{"formula": "Hg2WO4", "sg": "C2/c", "xc": "r²SCAN+rVV10", "electron effective mass for density of states calculations [m_0]": 1.49, "lightest principal electron mass [m_0]": 0.30, "heaviest principal electron mass [m_0]": 2.94, "vertical energy gap from the conduction band edge to the next band up [eV]": 0.41, "valence-band DOS effective mass [m_0]": 2.69, "effective hole mass mh* along the direction of smallest mass [m_0]": 0.75}
{"formula": "KHgScSe3", "sg": "Cmcm", "xc": "DFT-HSE06", "calculated minimum direct band gap [eV]": 2.15}
{"formula": "PdBrF", "sg": "P2/c", "xc": "optB86b-vdW", "crystal density [g/cc]": 5.53, "formation energy with respect to competing phases [meV/atom]": 27}
{"formula": "MgPo6Te2", "sg": "P4/nmm", "xc": "DFT-r2SCAN", "transparency bandwidth above the lowest plasmon energy [eV]": 0.03, "width of the hyperbolic energy window [eV]": 0.61, "chroma C*": 2, "color coordinate L*": 98, "color coordinate a*": 0.00, "color coordinate b*": 2}
{"formula": "Th2Ge", "sg": "I4/mcm", "xc": "r²SCAN with the coupling to phonons", "r2SCAN Sommerfeld coefficient [mJ/(mol K²)]": 5.40}
{"formula": "CsCuBr2", "sg": "I-4m2", "xc": "r²SCAN+rVV10", "lowest zone-centre optical mode frequency [1/cm]": 61, "highest Γ-point phonon frequency including LO–TO splitting [1/cm]": 173}
{"formula": "PbTaSeS", "sg": "P3m1", "xc": "DFT-r2SCAN", "net spin moment [μB per atom]": 0.00}
{"formula": "TaNb4Sb2Te2", "sg": "Cm", "xc": "r²SCAN+rVV10", "net spin moment [μB per atom]": 0.00}
{"formula": "ScAgGe", "sg": "P63mc", "xc": "DFT-r2SCAN", "ħω_p (minimum over directions) [eV]": 1.07, "ħω_p (largest principal component) [eV]": 1.61, "root mean square Fermi velocity [10⁵ m/s]": 3.30, "resistivity × mean free path (ρλ) [10⁻¹⁶ Ω m²]": 87.1, "resistivity × electron MFP, best axis [10⁻¹⁶ Ω m²]": 73.8, "ρλ along the worst axis [10⁻¹⁶ Ω m²]": 136.5}
{"formula": "RbZnSb2", "sg": "P21/c", "xc": "DFT-HSE06", "calculated energy gap [eV]": 0.82}
{"formula": "NbSeBr", "sg": "R3m", "xc": "r²SCAN+rVV10", "crystal density [g/cc]": 6.23, "formation energy with respect to competing phases [meV/atom]": 40, "E_coh per atom [eV atom⁻¹]": 4.71}
{"formula": "Sc2HfO", "sg": "P63/mmc", "xc": "DFT-r2SCAN", "r2SCAN resistivity of a square wire of width 8 nm at room temperature [uOhm cm]": 50.9}
{"formula": "LiAlP2S6", "sg": "Fdd2", "xc": "DFT-r2SCAN", "crystal density [g/cc]": 2.19, "formation energy with respect to competing phases [meV/atom]": 6, "E_coh per atom [eV atom⁻¹]": 3.73}
{"formula": "GeSb2Se4", "sg": "R-3m", "xc": "r²SCAN, of the electrons alone, at long wavelengths", "birefringence δ": 1.524, "index of refraction (n)": 4.779}
{"formula": "Bi4Ga2Se9", "sg": "C2/m", "xc": "r²SCAN, of the electrons alone, at long wavelengths", "birefringence δ": 0.642, "index of refraction (n)": 3.208}
{"formula": "montroydite (mercuric oxide)", "xc": "DFT-PBEsol", "remark": "without LO-TO splitting", "ω_max(Γ) [1/cm]": 589}
{"formula": "KMgHF2", "sg": "P4/mmm", "xc": "an optimally tuned hybrid", "calculated energy gap [eV]": 10.12}
{"formula": "LaMg2In", "sg": "Fm-3m", "xc": "DFT-r2SCAN", "crystal density [g/cc]": 5.00, "formation energy with respect to competing phases [meV/atom]": 145, "E_coh per atom [eV atom⁻¹]": 2.70, "DOS at the Fermi level [per eV per atom]": 0.39}
{"formula": "MgPt2Te6", "sg": "P-3m1", "xc": "rev-vdW-DF2", "crystal density [g/cc]": 8.39, "formation energy with respect to competing phases [meV/atom]": 62, "DOS at the Fermi level [per eV per atom]": 0.50}
{"formula": "NbSe2I2", "sg": "P-1", "xc": "r²SCAN+rVV10", "electron effective mass for density of states calculations [m_0]": 2.17, "lightest principal electron mass [m_0]": 0.61, "heaviest principal electron mass [m_0]": 5.77, "vertical energy gap from the conduction band edge to the next band up [eV]": 0.74, "valence-band DOS effective mass [m_0]": 3.05, "effective hole mass mh* along the direction of smallest mass [m_0]": 1.10}
{"formula": "cubic cadmium peroxide", "sg": "Pa-3", "xc": "a calculation of effective masses (r²SCAN on HSE06's structure, without spin-orbit coupling)", "average hole effective mass [m_0]": 1.24, "electron effective mass for density of states calculations [m_0]": 8.71, "lightest principal electron mass [m_0]": 2.83, "heaviest principal electron mass [m_0]": 2.83, "vertical energy gap from the conduction band edge to the next band up [eV]": 1.99, "valence-band DOS effective mass [m_0]": 2.60}
{"formula": "KCo2Se2", "sg": "I4/mmm", "xc": "r²SCAN+rVV10", "width of the hyperbolic energy window [eV]": 0.30, "chroma C*": 21, "color coordinate L*": 62, "color coordinate a*": -5, "color coordinate b*": 21, "lowest of the three principal plasma energies [eV]": 0.02}
{"formula": "Li2CdSe2", "sg": "P3m1", "xc": "DFT-r2SCAN", "E_form [eV atom⁻¹]": -1.12}
{"formula": "double perovskite strontium copper tungstate", "xc": "DFT-r2SCAN", "crystal density [g/cc]": 6.94}